Simulation summary

PtAgGa₂ (space group #26) was studied in SevenNet-l3i5 (machine-learned potential), where its K0 equals 90 GPa.